Calculated properties

compound	system	functional	remark	in-plane surface stress τ in the direction of the 7.13 Å cell vector (positive in tension) [N/m]	surface stress f<sub>⊥</sub> (perpendicular to the 7.13 Å cell edge, positive for tension) [N/m]
free-standing (101) slab of tetragonal (P42/nmc) HfO<sub>2</sub> with 8 cation layers	4 oxygen per 45 Å² of each face exchanged for 2 fluorine apiece, indices for lattice parameters 3.6, 3.6 and 5.2 Å	r²SCAN+rVV10	not checked against measurements; it may have no barrier to the lower form; only metastable	-0.23	-0.88